Computed values

C10H8CdCl2N2 [#50] by HSE06 -> calculated direct gap E_g^dir 4.24 eV, calculated band gap with SOC 3.93 eV
NbTaMnO6 [#102] by HSE06 -> calculated band gap 2.75 eV
C8H8N2OS [P-1] by r2SCAN+rVV10 -> m*_h (4° off [111]) 1.4 mₑ, m*_h (11° off [11−1]) 3.5 mₑ, m*_h (19° off [1−10]) 10 mₑ
Hf2ZrPt4Sb4 [I-42m] by r2SCAN -> calculated band gap 1.27 eV
MnZn2MgO4 [#121] by HSE06 -> calculated direct gap E_g^dir 2.28 eV
Cu2Ag2AsO6 [#12] by r2SCAN -> second-order elastic constant C11 193 GPa, second-order elastic constant C12 87.3 GPa, second-order elastic constant C13 39.0 GPa, second-order elastic constant C22 234 GPa, second-order elastic constant C23 40.5 GPa, second-order elastic constant C33 236 GPa
ZnMg5 [#123] by r2SCAN -> E_f -0.01 eV atom⁻¹
MnZr [#227] by r2SCAN -> average volume per atom 18.6 Å³ per atom